r²SCAN run on N dangling bond (backed by two Ga and one Al) near the interface of Si3N4 on the polar faces of Al0.25Ga0.75N, 1.0 Å into the Al0.25Ga0.75N from interface 2, the N face, (000-1), of Al0.25Ga0.75N against Si3N4 (remark: one site in one model; a metastable level in HSE06; the defect moves or rebonds away from this site; a nearby site is lower; a lower state of another sort isn't counted; the same calculation in HSE06 failed its lab check on Si and SiC) finished: trap energy ET − EV for the 0/-1 transition, with respect to the Al0.25Ga0.75N valence band = 0.63 eV
HISS run on V_O near the Al2O3/Al0.25Ga0.75N(0001) interface, 0.8 Å into the amorphous Al2O3 from interface 1, the Ga face, (0001), of Al0.25Ga0.75N against Al2O3, at a site bonded to 2 Al + 1 Ga (remark: one site in one model; a metastable level in HSE06; a nearby site is lower; a lower state of another sort isn't counted; a lower structure may be missing; the same calculation in HSE06 missed its lab check) finished: trap energy ET − EV for the +2/+1 transition, with respect to the Al0.25Ga0.75N valence band = 2.91 eV